Computed values

According to hybrid DFT (HSE06), tetragonal ordered Cs0.5Rb0.5Br (space group P4/mmm, No. 123) (on the lattice of CsRbCl2) has a calculated energy gap of 5.8 eV.